Computed values

trigonal CsZnInF₆ (P312); r²SCAN+SOC; me* 0.61 m_e